DFT results

When an O interstitial defect in indium nitride (defect charge +1, spin moment 1 μB, 1×10²⁰ defects per cm³, phonon-electron scattering not included) is calculated with r2SCAN + T-matrix and Boltzmann transport (remark: this method missed its lab check on dopants that give free carriers; the defect's scattering is probably a little low; leaves out scattering by the defect's spin or reorientation; rough, as an atom is too loosely held to be harmonic), the average rate of phonon scattering by defects at 0.5 THz is 0.019 ns⁻¹, the average rate of phonon scattering by defects at 1 THz is 0.49 ns⁻¹, the average rate of phonon scattering by defects at 1.5 THz is 5.9 ns⁻¹, the average rate of phonon scattering by defects at 2 THz is 64 ns⁻¹, the average rate of phonon scattering by defects at 3 THz is 57 ns⁻¹ and the average rate of phonon scattering by defects at 4 THz is 38 ns⁻¹.
We ran rev-vdW-DF2 on an ordered monolayer of the sulfonic acid C4H10O3S (R-SO3H → RSO3* + ½ H2, R = butyl) on unmodified aluminum (111) (surface density 4.15 molecules per nm², 2 in each cell) (remark: this kind of calculation missed its lab check; such tilts were far too large) and found that its mean chain tilt from the substrate normal is 36.5 °.
We ran r2SCAN ΔSCF on the nearest metal to an H on metal at interstitial H (charge -1) in amorphous indium gallium zinc oxide with an atomic ratio of In:Ga:Zn = 1:3:2 (remark: not checked against measurements; a learned potential made the glass; some sites include a lasting rearrangement of the glass; most sites probably have a lower form) and found that its 1-sigma scatter of the Ga 2p core-electron binding energy shift (ΔCEBE) across 12 sites where the atom concerned is gallium is 0.25 eV and its 1-sigma scatter of the In 3d core-electron binding energy shift (ΔCEBE) across 5 sites where the atom concerned is indium is 0.31 eV.
When interstitial hydrogen near the interface between amorphous SiO2 and monolayer MoS2 (depth of 7.7 Å in amorphous SiO2 from interface 2, 1 O neighbor(s) in charge state +1, 1 Si neighbor(s) in charge state -1) is calculated with r2SCAN+rVV10 (remark: one site in one model; the same calculation in HSE06 missed its lab check), the effective correlation energy U_eff at charge state 0 is -1.28 eV.
We ran r2SCAN on Zr diffusion via vacancies in zirconium disilicide (space group No. 63) (self-diffusion, lattice parameters c < a < b) and found that its relaxation volume Ω_rel of the lowest-energy state is -8.2 Å³ and its defect relaxation volume in the saddle-point configuration is 9.0 Å³.
When migration of the Cr interstitial in anatase titanium dioxide (path: the lowest for long-range travel, charge +3) is calculated with HSE06 (remark: a rival form or path lies close; the supercell may bias an open shell's anisotropy; not checked against measurements), the dE_m/dε for in-plane biaxial strain, (001) plane (ε > 0 in tension) is 57 meV/%, the smallest signed change in migration barrier per unit tensile strain over all orientations, uniaxial stress along [100] is -46 meV/% and the maximum strain derivative of the migration barrier over orientations, uniaxial stress along [100] (tensile strain positive) is 91 meV/%.
We ran rev-vdW-DF2 on the band of the Si-N stretch of NH2 bonded to Si (mixed with the motion of the slab's own bonds; the lower in wavenumber of 2 such; one mode per cell) at the reacting site after the step N-H* + Hf(NEtMe)4 → N-Hf(NEtMe)3* + HNEtMe on (0001) surface of β-Si3N4 bearing 6.0 NH2 and 6.0 NH per square nanometer (slab model with a cell area of 1.5 nm²) (remark: such values missed their lab check in r2SCAN+rVV10; the product may have lower forms; less sure, as it couples to atoms that were held) and found that its harmonic wavenumber is 784 cm⁻¹.
When the etch step (*Si)2(*SiF)SiF + CF2(g) → (*Si)(*SiF)SiF-CF2-*Si (CF2 inserting into the Si-Si back bond) on F-Si(100) surface (2×1, 1 F on each dimer atom) (lateral cell size: 1.18 nm²) is calculated with HSE06-D3(BJ)//r2SCAN+rVV10 with a ωB97M-V cluster correction (remark: r2SCAN+rVV10 missed its lab check on barriers; a barrierless path may exist; a lower path may exist), the E_act (adsorbed reactants → TS) is 0.66 eV, the barrier height relative to the separated reactants is 0.41 eV, the Ea,rev is 2.02 eV and the effective barrier (largest energy rise from an earlier to a later state along the pathway) is 0.66 eV.
We ran r2SCAN on a Ga atom (neighbours O at 1.81, 1.87, 1.88 and 1.94 Å; nearest metal Ga at 2.89 Å; 2.6 Å from the defect) at an O vacancy (charge +2; the missing O was bonded to 2 In and 1 Ga; nearest metals Ga at 2.6 Å, In at 2.6 Å, In at 2.8 Å, In at 3.2 Å and In at 3.4 Å) in amorphous In-Ga oxide (In:Ga = 2:1) (remark: not checked against measurements; a learned potential made the glass; includes a lasting rearrangement of the glass; without the cell's charged background, about 0.2 eV higher per unit of positive charge; with the core hole its sign may differ) and found that its initial-state chemical shift of the Ga 1s binding energy from its mean in the defect-free film is 0.40 eV and its change in the atom's initial-state Ga 1s binding energy on introducing the defect is 0.43 eV.
When NF3 adsorbed on bare GaN(10-10) (coverage 1.01 per nm², intact) is calculated with ωB97M-V//r2SCAN+rVV10 (remark: not checked against measurements; at best metastable, as a reacted form is lower in r2SCAN+rVV10), the electronic adsorption energy ΔE_ads, exothermic negative is -0.41 eV.
We ran r2SCAN on r2SCAN+rVV10 geometries on the reaction In-O + H2 → In-H + H-O of one molecule with one In-O bond in amorphous In2O3 (at one 2.23 Å bond picked as typical, with the attacked In bonded to 6 O, and the leaving O to 4 In at angles of 101°, 103° and 114° to the bond) (remark: not checked against measurements; a learned potential made the glass; other bonds change too; the search is unsure in glasses with a metal) and found that its ΔE(free molecule + empty glass → pre-reaction complex) is 1.32 eV.
When randomly distributed O interstitials in trimolybdenum silicide (space group No. 223) (12.0 defects per 100 lattice sites) is calculated with PBEsol (remark: the interstitials may not be on their most stable site), the g(EF), electronic density of states per atom at the Fermi level is 0.53 states/(eV atom).